- Cs2BaPu2O7 (I4/mmm): r²SCAN shifted to the HSE06 gap n_o(589 nm) 2.11, refractive index n_c at 589 nm 2.15
- C8H14CuO12 (P21): r²SCAN+rVV10 shifted to the HSE06 gap refractive index n_c at 589 nm 1.54, n (E ∥ a, λ = 589 nm) 1.58, n_b(589 nm) 1.60
- TiLaRbO4 (P4/nmm): r²SCAN shifted to the HSE06 gap n_o(589 nm) 2.03, refractive index n_c at 589 nm 2.09
- Bi2TlLiO6 (R3): r²SCAN shifted to the HSE06 gap n_o(589 nm) 3.38, refractive index n_c at 589 nm 3.37